B4 Os1 Ti3 (Pmmm, no. 47) | r2SCAN | volume per atom 10.0 Å3/atom
full-Heusler Rh₂HfIn | r2SCAN | volume per atom 16.7 Å3/atom